| Crystal | System | Theory | Remark | Energy change on desorption of the etch product [eV] |
|---|---|---|---|---|
| adatom-bearing Fe(110) | reaction Fe(hfac)* → Fe(hfac)(g) at the added Fe atom (originally bonded to 4 Fe), 1.44 nm² cell | r2SCAN+rVV10 | not checked against measurements; another spin state is close in energy | 5.22 |
| fluorinated (-111)-oriented slab of monoclinic HfO2 with 18.3 × 10¹⁴ fluorine atoms per cm² | reaction Hf(tfac)3* + F* → Hf vacancy + HfF(tfac)3(g) (tfac = trifluoroacetylacetonate) at a top Hf atom (originally bonded to 6 F; already out on the surface, 6.3 Å from its lattice site), in a rebuilt form of the surface, 1.31 nm² cell | RPBE//r2SCAN+rVV10 | not checked against measurements; a state may be metastable; crowded by its periodic images; the surface has many rebuilt forms, and lower ones may exist; the surface is metastable, as it has a lower form | -0.82 |
| (110) facet of MgF2 | reaction Mg(NMe3)* + 2 F* → Mg vacancy + MgF2(NMe3)(g) at a top Mg atom (originally bonded to 5 F), 1.58 nm² cell | HSE06-D3(BJ)//r2SCAN+rVV10 | not checked against measurements | 5.99 |
| SrF2(111) | reaction Sr(py)2* + 2 F* → Sr vacancy + SrF2(py)2(g) (py = pyridine) at a top Sr atom (originally bonded to 7 F), 1.29 nm² cell | r2SCAN+rVV10 | not checked against measurements; a state may be metastable; crowded by its periodic images | 5.97 |
| CdF2(111) | reaction Cd(OCH3)* + F* → Cd vacancy + CdF(OCH3)(g) at a top Cd atom (originally bonded to 7 F), 1.50 nm² cell | ωB97M-V//r2SCAN+rVV10 | not checked against measurements; a state may be metastable | 4.85 |
| (110) facet of CuCl | reaction Cu(SMe2)2* + Cl* → Cu vacancy + CuCl(SMe2)2(g) at a top Cu atom (originally bonded to 3 Cl), 1.60 nm² cell | RPBE//r2SCAN+rVV10 | not checked against measurements; the whole slab distorted, so it may not be the real surface | 0.08 |
| fluorinated α-Al2O3(0001) with 15.3 F/nm² | reaction Al(NH2)3* → Al vacancy + Al(NH2)3(g) at a top Al atom (originally bonded to 3 O and 3 F), 1.37 nm² cell | r2SCAN+rVV10 | not checked against measurements | 5.07 |
| fluorinated MgO(111), with 13.1 F per nm² | reaction MgCl2* → Mg vacancy + MgCl2(g) at a top Mg atom (originally bonded to 3 O and 3 F), 1.22 nm² cell | RPBE//r2SCAN+rVV10 | not checked against measurements; a state may be metastable | 2.77 |
| amorphous HfOF2 | reaction Hf(CO)* + 4 F* → Hf vacancy + HfF4(CO)(g) at a top Hf atom (originally bonded to 6 F), 1.39 nm² cell | ωB97M-V//r2SCAN+rVV10 | not checked against measurements; a state may be metastable; one site of one small amorphous model | 3.21 |
| GaF3 (01-12) facet at its site of sixfold coordination | reaction Ga(OCH3)3* → Ga vacancy + Ga(OCH3)3(g) at a top Ga atom (originally bonded to 6 F), 2.01 nm² cell | RPBE//r2SCAN+rVV10 | not checked against measurements; a state may be metastable | 1.77 |
| β-PbF2(111) | reaction Pb(PMe3)2* + 2 F* → Pb vacancy + PbF2(PMe3)2(g) at a top Pb atom (originally bonded to 7 F), 1.35 nm² cell | HSE06-D3(BJ)//r2SCAN+rVV10 | not checked against measurements; a state may be metastable; crowded by its periodic images; the vacancy's form may be peculiar to r2SCAN+rVV10 | 1.88 |
| amorphous HfF4 | reaction Hf(NMe2)4* → Hf vacancy + Hf(NMe2)4(g) at a top Hf atom (originally bonded to 6 F), 1.39 nm² cell | HSE06-D3(BJ)//r2SCAN+rVV10 | not checked against measurements; a state may be metastable; one site of one small amorphous model | 2.56 |